Computed values

Task: estimate the HSE06@PBE result for a two-dimensional structure of Sb$_{2}$Te$_{3}$ (Pnma) (2-layer).
Answer: conduction band minimum below the vacuum level 3.90 eV

Q: What does GGA-PBEsol give for a two-dimensional structure of GeSiO$_{3}$?
A: The conduction band minimum below the vacuum level is 1.58 eV.

Q: What does GGA-PBE give for a (010) slab of Sb$_{2}$SeTe$_{2}$ (Pm) (thickness t = 14.7 Å)?
A: The conduction band minimum below the vacuum level is 4.52 eV.

Task: estimate the HSE03 result for the neutral F vacancy (site 4 of 4) in a sheet of Sn$_{2}$PbBaF$_{8}$ (24 atoms per supercell) (remark: doubtful).
Answer: conduction band minimum below the vacuum level 2.01 eV

Task: estimate the PBE+D3(BJ) result for a two-dimensional structure of rhombohedral MoS$_{2}$ (number of layers: 1).
Answer: conduction band minimum below the vacuum level 4.14 eV
Experimentally, MoS2 (P63/mmc) has an electron affinity of 4 eV.

Task: estimate the HSE06@PBE result for a (001) slab of monoclinic ZrO$_{2}$ (thickness t = 7.8 Å).
Answer: conduction band minimum below the vacuum level 2.56 eV
As measured, ZrO2 (phase not stated) has an electron affinity of 2.5 eV.

Q: What does rev-vdW-DF2 give for a two-dimensional structure of ordered WS$_{0.5}$Se$_{1.5}$ (C2/m) (2-layer)?
A: The conduction band minimum below the vacuum level is 3.80 eV.

Task: estimate the SCAN result for a Li-on-Ge substitution in a sheet of GeTiO$_{3}$ (site fraction 1/6) (remark: doubtful).
Answer: conduction band minimum below the vacuum level 4.84 eV